Calculated properties

| Compound | Space group | Case | Functional | Remark | Result |
|---|---|---|---|---|---|
| α-cristobalite SiO$_{2}$(101) slab bearing 4.9 single silanols (≡Si-OH) per square nanometer of surface | - | band of the antisymmetric Si-O stretch of O bonded to Mg and two Si (mixed with the bend of OH bonded to Si; 2 modes per cell) at the reacting site before the step Mg-O-H* + HfCl4 → Mg-O-HfCl3* + HCl (earlier: MgCp2 binds at O-H and loses Cp as CpH, then H2O replaces the grafted group's Cp with OH, releasing CpH), 1.6 nm² cell | rev-vdW-DF2 | such values missed their lab check in r2SCAN+rVV10; other bonds also changed, which the equation doesn't show | harmonic vibrational frequency (intensity-weighted average) 955 1/cm |
| molybdenite (molybdenum disulphide) | P6$_{3}$/mmc, #194 | C$_{\mathrm{S}}$–C$_{\mathrm{S}}$ pair, 2H polytype, at the measured lattice, charge 0, D3h symmetry, local vibrational mode: the highest of 5, shared by the defect's C and C | HSE06 hybrid DFT | - | harmonic frequency ω 731 1/cm |
| bixbyite yttria | - | Si$_{\mathrm{Y}}$–Ca$_{\mathrm{Y}}$ pair, charge +1, C1 symmetry, local vibrational mode: the 2nd highest of 4, mainly a stretch of O-Si | r2SCAN meta-GGA | its lab check passed, but had no case like this | harmonic frequency ω 780 1/cm; harmonic frequency with the defect's ²⁸Si replaced by ³⁰Si 770 1/cm; harmonic frequency ω with an O atom 1.68 Å away from the defect's Si labeled as ¹⁸O instead of ¹⁶O 762 1/cm |
| wurtzite gallium nitride | - | Cd$_{\mathrm{Ga}}$–B$_{\mathrm{Ga}}$ pair, charge -1, C1 symmetry, local vibrational mode: the 3rd highest of 7 | PBEsol at r2SCAN's lattice | may lie within the host's longitudinal optical band | harmonic frequency ω 740 1/cm |
| bare Ru(0001) surface | - | band of the up-and-down vibration of H bonded to three Ru (mixed with the in-plane vibration of H bonded to three Ru; 3 modes per cell) at the reacting site before the step SiH2* → SiH* + H* (earlier: SiH4 dissociates at its bond to H, then the fragment gives H to the face), 1.0 nm² cell | r2SCAN+rVV10 | such values missed their lab check in r2SCAN+rVV10; one H had left the Si atom beforehand, which the equation doesn't show | harmonic vibrational frequency (intensity-weighted average) 1300 1/cm; harmonic vibrational frequency upon H-to-D isotopic substitution 922 1/cm |
| pristine TiN(100) | - | band of the symmetric Si-C stretch of CH3 bonded to Si (one mode per cell) at the reacting site after the step SiMe3Cl → SiMe3* + Cl*, 1.2 nm² cell | r2SCAN+rVV10 | such values missed their lab check in r2SCAN+rVV10; the product may have lower forms | harmonic frequency ω 609 1/cm; harmonic vibrational frequency upon H-to-D isotopic substitution 556 1/cm |
| bare Mo(110) surface | - | band of the skeletal bend at CH bonded to two C and Ru (mixed with the bend of CH bonded to two C and Ru; skeletal bend at Ru bonded to five C and four Mo; the higher in wavenumber of 2 such; 2 modes per cell) at the reacting site after the step RuCp2 → Ru(C5H5)* + C5H5*, 1.1 nm² cell | rev-vdW-DF2 | such values missed their lab check in r2SCAN+rVV10; the product may have lower forms | harmonic vibrational frequency (intensity-weighted average) 809 1/cm |
| OH-covered monoclinic HfO$_{2}$($\bar{1}$11) (2.3 terminal OH nm⁻², 2.3 bridging OH nm⁻²) | - | band of the antisymmetric In-C stretch of CH3 bonded to In (one mode per cell) at the reacting site after the step O-H* + InMe3 → O-InMe2* + CH4, 1.3 nm² cell | rev-vdW-DF2 | such values missed their lab check in r2SCAN+rVV10; the product may have lower forms | harmonic frequency ω 504 1/cm |